rev-vdW-DF2 gives Na$_{2}$N [Fmm2] a formation energy of -0.04 eV/atom.
DFT-r2SCAN gives TcTi$_{3}$Zr$_{5}$ [R3] a bulk modulus of 100 GPa.
r2SCAN+U predicts that Be$_{4}$CuO$_{4}$F [P$\bar{3}$m1] (temperature: 300, grain: 20) has a lattice thermal conductivity along c at 300 K by the Boltzmann equation in r2SCAN+U of 40.84 W/(m K).
r2SCAN+rVV10 predicts that ordered SnTe$_{0.5}$Se$_{0.5}$ [P2$_{1}$/c] has a density of 6.14 g/cm³, an energy above competing phases of 22 meV/atom and a cohesive energy of 3.39 eV/atom.
DFT-r2SCAN gives Ga$_{4}$Mg$_{7}$Ba$_{2}$Cs$_{2}$F$_{24}$ [Fd$\bar{3}$m] a density of 4.38 g/cm³, an energy above competing phases of 136 meV/atom and a cohesive energy of 4.58 eV/atom.
DD-r2SCANH with spin-orbit coupling predicts that Cd3InAsSe2S [Pmm2] has an excess of the least direct gap over the band gap by DD-r2SCANH of 0.00 eV.
DFT-PBEsol predicts that the Al$_{6}$Zn$_{8}$Cu$_{3}$Y$_{2}$ (10$\bar{1}$1) surface [R$\bar{3}$m] has a work function of 4.13 eV.
r2SCAN+U predicts that NiCsO$_{2}$ [C2/m] has a volume of 21.9 Å³/atom.
r2SCAN+DMFT at 600 K with no U on the anions and a fixed double counting gives GaFe$_{5}$Ca$_{3}$As$_{6}$ [P1] (double counting: fixed, bands: r2scan, kelvin: 600, wavelength: 5000) (remark: as a metal, which may be false) a paramagnet's gap in DMFT's optics of 0.0 eV, a reflectance at 5000 nm by DMFT of 77 %, an absorption coefficient at 5000 nm by DMFT of 19.2 per μm, a weight of the conductivity under 0.5 eV by DMFT, as a share of the bands' of 83 %, a solar absorptance of a flat surface by DMFT of 53 % and a daylight transmittance of a metal's 10 nm film by DMFT of 39 %.
r2SCAN+rVV10 gives Be3SiAs2Te2 [P-4m2] (temperature: 300) a lattice thermal conductivity in its best direction at 300 K by the Boltzmann equation in r2SCAN of 79.04 W/(m K), a mean lattice thermal conductivity with one isotope of each element at 300 K by the Boltzmann equation in r2SCAN of 89.96 W/(m K), a share of the heat-carrying phonons' scattering that is by four-phonon collisions at 300 K by the Boltzmann equation in r2SCAN of 11.6 %, a free path beyond which half of the heat is carried at 300 K by the Boltzmann equation in r2SCAN of 199.1 nm, a lattice thermal conductivity along a at 300 K by the Boltzmann equation in r2SCAN of 79.04 W/(m K) and a lattice thermal conductivity along b at 300 K by the Boltzmann equation in r2SCAN of 79.04 W/(m K).
DFT-r2SCAN predicts that CrB-type zirconium monosilicide (spin-orbit: if heavy) has a resistivity at 300 K of a square wire 8 nm wide in r2SCAN, with any correction for spin-orbit coupling of 32.4 μΩ cm.
DFT-r2SCAN predicts that Co$_{4}$Mn$_{3}$Ge [I4/mmm] has a magnetic moment of 1.63 μB/atom.
DFT-r2SCAN gives AlIrFeTi [F$\bar{4}$3m] (temperature: 300, carriers: electrons, doping: 19) a mobility of electrons at 300 K by AMSET along the second-best axis of 116 cm²/(V s), a share of polar phonons in the pure crystal's scattering of electrons at 300 K of 77 %, a rate at which polar phonons scatter electrons in the pure crystal at 300 K of 12.2 per ps, a mobility with 10¹⁹ electrons per cm³ at 300 K by AMSET of 78 cm²/(V s), a conductivity with 10¹⁹ electrons per cm³ at 300 K by AMSET of 125 S/cm and a peak power factor with electrons at 300 K by AMSET along the best axis of 88.1 μW/(cm K²).
r2SCAN+rVV10 predicts that the (0001) surface of Na2Ca2N [P-3m1] has a surface energy of 0.42 J/m2.
DFT-r2SCAN gives the BeMnB$_{3}$ (101) surface [P2/m] a surface energy of 2.58 J/m2.
DFT-r2SCAN predicts that IrSn2 [Fm-3m] has a ratio of the second-greatest to the greatest of the three principal plasma energies of 1, a share of sunlight that a flat surface absorbs of 41 %, a transmittance of daylight through a film 10 nm thick of 37 %, a plasmonic quality −ε1/ε2 at 633 nm of 0.22, a reflectance at 633 nm of 49 % and a contrast of the reflectance between polarisations at 633 nm of 0 points.